- low-density amorphous InGaZnO4 (4.75 g/cm³), O atom (bonded to 1 In, 1 Ga and 1 Zn; 3.87 Å from the defect) at interstitial H (charge -1; as a hydroxyl; nearest metals In at 2.5 Å, Zn at 2.6 Å, In at 2.8 Å, Zn at 2.8 Å and Zn at 2.8 Å): DFT-r2SCAN (remark: not checked against measurements; a learned potential made the glass; metals trap two of the electrons, and in HSE06 such forms are almost never as stable as charge +1; includes a lasting rearrangement of the glass; without the cell's charged background, about 0.2 eV higher per unit of positive charge; with the core hole its sign may differ) O 1s binding energy shift in the initial-state approximation, relative to the O mean in the pristine film -0.65 eV, change in the atom's initial-state O 1s binding energy on introducing the defect -0.62 eV
- amorphous multicomponent oxide with In, Ga and Zn cations in a mole ratio of 2:1:1, O atom (bonded to 2 In and 1 Ga; 2.64 Å from the defect) at an O vacancy (charge 0; the missing O was bonded to 3 In and 1 Zn; nearest metals In at 1.8 Å, In at 2.0 Å, Zn at 2.1 Å, In at 2.6 Å and Ga at 3.3 Å): DFT-r2SCAN (remark: not checked against measurements; a learned potential made the glass; with the core hole its sign may differ) O 1s binding energy shift in the initial-state approximation, relative to the O mean in the pristine film 0.35 eV, change in the atom's initial-state O 1s binding energy on introducing the defect 0.36 eV
- amorphous multicomponent oxide with In, Ga and Zn cations in a mole ratio of 4:2:3, O atom (bonded to 1 In and 3 Zn; 3.74 Å from the defect) at an O vacancy holding one H (charge -1; as H on metal; the missing O was bonded to 1 In, 1 Ga and 2 Zn; nearest metals Zn at 1.6 Å, In at 2.0 Å, In at 2.2 Å, Zn at 2.3 Å and Ga at 3.0 Å): DFT-r2SCAN (remark: not checked against measurements; a learned potential made the glass; it may ionize in a larger cell; metals trap two of the electrons, and in HSE06 such forms are almost never as stable as charge +1; without the cell's charged background, about 0.2 eV higher per unit of positive charge; with the core hole its sign may differ) O 1s binding energy shift in the initial-state approximation, relative to the O mean in the pristine film -0.42 eV, change in the atom's initial-state O 1s binding energy on introducing the defect -0.02 eV
- amorphous ternary oxide containing indium and zinc in a mole ratio of 1 to 3, O atom (bonded to 1 In and 2 Zn; 3.77 Å from the defect) at an O vacancy (charge 0; the missing O was bonded to 2 In and 2 Zn; nearest metals Zn at 1.5 Å, In at 1.9 Å, In at 2.4 Å, Zn at 2.6 Å and Zn at 3.0 Å): DFT-r2SCAN (remark: not checked against measurements; a learned potential made the glass; it may ionize in a larger cell; includes a lasting rearrangement of the glass; with the core hole its sign may differ) O 1s binding energy shift in the initial-state approximation, relative to the O mean in the pristine film -0.23 eV, change in the atom's initial-state O 1s binding energy on introducing the defect -0.09 eV
- amorphous multicomponent oxide with In, Ga and Zn cations in a mole ratio of 10:1:1, O atom (neighbours Ga at 1.88 Å (which has 3 O), In at 2.10 Å (5 O), In at 2.14 Å (5 O); 2.59 Å from the defect) at an O vacancy holding one H (charge -1; as H on metal; the missing O was bonded to 3 In; nearest metals Ga at 1.6 Å, In at 2.1 Å, In at 2.1 Å, In at 2.2 Å and In at 3.9 Å): DFT-r2SCAN (remark: not checked against measurements; a learned potential made the glass; it may ionize in a larger cell; metals trap two of the electrons, and in HSE06 such forms are almost never as stable as charge +1; without the cell's charged background, about 0.2 eV higher per unit of positive charge; with the core hole its sign may differ) O 1s binding energy shift in the initial-state approximation, relative to the O mean in the pristine film -0.23 eV, change in the atom's initial-state O 1s binding energy on introducing the defect 0.27 eV
- amorphous multicomponent oxide with In, Ga and Zn cations in a mole ratio of 3:1:2, O atom (bonded to 1 In, 1 Ga and 1 Zn; 3.69 Å from the defect) at an O vacancy (charge +2; the missing O was bonded to 1 In, 2 Ga and 1 Zn; nearest metals Zn at 2.0 Å, In at 2.1 Å, Ga at 2.2 Å, Ga at 2.3 Å and In at 3.7 Å): DFT-r2SCAN (remark: not checked against measurements; a learned potential made the glass; includes a lasting rearrangement of the glass; without the cell's charged background, about 0.2 eV higher per unit of positive charge; with the core hole its sign may differ) O 1s binding energy shift in the initial-state approximation, relative to the O mean in the pristine film -0.14 eV, change in the atom's initial-state O 1s binding energy on introducing the defect 0.09 eV
- amorphous multicomponent oxide with In, Ga and Zn cations in a mole ratio of 4:1:1, O atom (bonded to 2 In and 2 Zn; 3.11 Å from the defect) at an O vacancy (charge +2; the missing O was bonded to 1 In, 1 Ga and 2 Zn; nearest metals In at 2.3 Å, Zn at 2.4 Å, Zn at 2.5 Å, Ga at 3.1 Å and Zn at 3.2 Å): DFT-r2SCAN (remark: not checked against measurements; a learned potential made the glass; includes a lasting rearrangement of the glass; without the cell's charged background, about 0.2 eV higher per unit of positive charge; with the core hole its sign may differ) O 1s binding energy shift in the initial-state approximation, relative to the O mean in the pristine film 0.47 eV, change in the atom's initial-state O 1s binding energy on introducing the defect 0.14 eV
- amorphous multicomponent oxide with In, Ga and Zn cations in a mole ratio of 1:3:2, O atom (bonded to 1 In and 2 Ga; 3.91 Å from the defect) at interstitial H (charge +1; as a hydroxyl; nearest metals Zn at 2.2 Å, Zn at 2.4 Å, Ga at 2.4 Å, Zn at 2.5 Å and Zn at 2.5 Å): DFT-r2SCAN (remark: not checked against measurements; a learned potential made the glass; without the cell's charged background, about 0.2 eV higher per unit of positive charge; with the core hole its sign may differ) O 1s binding energy shift in the initial-state approximation, relative to the O mean in the pristine film 0.11 eV, change in the atom's initial-state O 1s binding energy on introducing the defect 0.43 eV